## H_i in amorphous InGaZnO$_4$ generated with a cooling rate of 3 K/ps, S4 (168-atom structural model)
DD-PBE0 + transition-state theory with r2SCAN prefactors results
remark: a learned potential made the glass; the activation energy is too high, to judge by measurements
log10 diffusion coefficient (cm²/s) of the defect with charge +1 at T = 100 °C: -17.9
log10 diffusion coefficient (cm²/s) of the defect with charge +1 at T = 200 °C: -14.5
log10 diffusion coefficient (cm²/s) of the defect with charge +1 at T = 300 °C: -12.1
log10 diffusion coefficient (cm²/s) of the defect with charge +1 at T = 400 °C: -10.5